First-principles data

Calculations on a nickel dopant on a silver site in cubic Ag1 Au1 Mg1 Ti1 (F-43m, cubic) (1 out of 8) with SevenNet-0 (machine-learned potential) yield a substitution energy of -0.64 eV.
With HISS, we obtain for a silver dopant on an indium site in cubic In1 Ta3 (Pm-3n, cubic) (1 out of 8) a density of states within about 0.4 eV of the Fermi level of 0.856 states/eV per atom.
With HSE06, we obtain for the (100) surface of Cr8N (P42/mnm) (8.2 Å film) a density of states within about 0.2 eV of the Fermi level of 0.533 states/eV per atom.
With HSE06, we obtain for Sn substituting for Ge in Rh3Ge2 (P-3m1) (1 in 12) a substitution energy of 0.75 eV.
Calculations on a zinc dopant on a chromium site in cubic Cr1 F6 K2 Li1 (Fm-3m, cubic) (1 out of 4) with OFR2 (remark: doubtful: it includes the strain energy of another functional's geometry) yield a substitution energy of 3.02 eV.
Calculations on the (110) surface of monoclinic Cu2 Ru1 Sc8 (C2/m, monoclinic) (4.5 Å thin film) with HSE06 (remark: doubtful: it includes the strain energy of another functional's geometry) yield a surface energy of 1.43 J/m².
Calculations on the (110) surface of Zr4CN (I41md) (10.8 Å film) with r2SCAN yield a mean distance to the nearest neighbour of 2.239 Å, a distance between the film's outermost nuclei of 9.867 Å and a shortest distance between two atoms of 2.119 Å.
With HISS, we obtain for the (001) surface of orthorhombic Cl2 N2 O4 Pd1 Rb2 (Cmce, orthorhombic) (11.6 Å thin film) a computed band gap of 4.60 eV.
With TM, we obtain for the (001) surface of V (Fd-3m) (8.0 Å film) a density of states within about 0.2 eV of the Fermi level of 1.157 states/eV per atom.
Calculations on trigonal Ag1 Al3 Au2 Sc3 (P31c, trigonal) with HISS yield a computed band gap of 0.00 eV.
Calculations on a (001) film of HfCoAl2 (about 13 Å thick (on the ordered crystal's own axes), with Sn for the outermost Al) with WC yield a density of states within about 0.2 eV of the Fermi level of 0.709 states/eV per atom.
With EAM (force field), we obtain for the (010) surface of Ta5Pt (Cmmm) (13.5 Å film) a surface energy of 2.09 J/m².